Computed values

Calculations on the H interstitial (H_i) in β-gallium(III) oxide (charge state +1) with HSE06 yield a distance between H and its 3rd closest Ga neighbor of 2.48 Å, a k_stretch(H–Ga) for the 3rd nearest Ga of 2.1 eV/Å², an interatomic distance r between H and its 4th–5th closest Ga atoms of 2.51 Å and a H–Ga stretching force constant for the 4th to 5th nearest Ga atoms of 2.4 eV/Å². With PBEsol, we obtain for H on As's site in zinc-blende GaAs [F-43m] (charge +2, H relaxed off the site) a shortest H–Ga distance among the neighbors of H and of its initial site of 1.64 Å and a d(H–Ga) for the 2nd–4th closest Ga neighboring H or its starting site of 3.19 Å.